First-principles data

CaSn2S3 (P-3m1)
functional: PBEsol
formation energy: -1.02 eV per atom

AgCuGa2Te3S (Cm, no. 8)
functional: HSE06
formation energy: -0.43 eV per atom

NbVCo10 (C2/m, no. 12)
functional: MACE-MPA-0 (machine-learned potential)
formation energy: -0.04 eV per atom

ordered CdSe0.5Te0.5 (Pmmn, no. 59)
functional: PBEsol
formation energy: -0.36 eV per atom

BaGa2Se4 (Cccm, no. 66)
functional: PET-OMat-S (machine-learned potential)
formation energy: -1.09 eV per atom

ScAgZn2 (F-43m, no. 216)
functional: PBEsol
formation energy: -0.28 eV per atom

Sc2SiS (R-3m, no. 166)
functional: r2SCAN+SOC
formation energy: -1.45 eV per atom

Sc4AlC2Sb (P-6m2, no. 187)
functional: r2SCAN
formation energy: -0.74 eV per atom

NbPt2Al (P4/mmm, no. 123)
functional: r2SCAN+rVV10
formation energy: -0.87 eV per atom

SrPtAuZn (R3m, no. 160)
functional: LDA
remark: doubtful: it includes the strain energy of another functional's geometry
formation energy: -0.59 eV per atom

AcCuSeO6 (P312)
functional: r2SCAN
remark: doubtful: two programs disagree under PBEsol
formation energy: -1.58 eV per atom

Ba4SbBr5 (Immm, no. 71)
functional: r2SCAN
formation energy: -2.32 eV per atom

cotunnite hafnium oxide
functional: r2SCAN+D3(BJ)
remark: doubtful: it includes the strain energy of another functional's geometry
formation energy: -3.74 eV per atom
experimental value: HfO2 (phase not stated): formation enthalpy -271.1 kcal/mol (298 K)

WRuPtPd (Pmmm, no. 47)
functional: HSE06
formation energy: -0.07 eV per atom

La2WN4 (Fddd, no. 70)
functional: PBEsol
formation energy: -1.26 eV per atom

SrCuFeB2 (I-4m2, no. 119)
functional: SevenNet-l3i5 (machine-learned potential)
formation energy: 0.04 eV per atom

MgSnBi2 (I-42d)
functional: r2SCAN
formation energy: -0.06 eV per atom

YRu2P2 (I4/mmm, no. 139)
functional: r2SCAN
formation energy: -1.14 eV per atom

SnPbGe3Si3 (Pm, no. 6)
functional: SOGGA
formation energy: 0.17 eV per atom

TaAu5 (Cmmm, no. 65)
functional: r2SCAN+rVV10
formation energy: 0.07 eV per atom

Pb3Zn2S3Te2 (R3m, no. 160)
functional: MACE-MPA-0 (machine-learned potential)
formation energy: -0.38 eV per atom

Al2Co (P4/mmm, no. 123)
functional: HSE06
formation energy: -0.29 eV per atom

Cu5Sn (F-43m)
functional: MACE-MPA-0 (machine-learned potential)
formation energy: 0.06 eV per atom

ScPdZnSn (F-43m, no. 216)
functional: PBEsol
formation energy: -0.60 eV per atom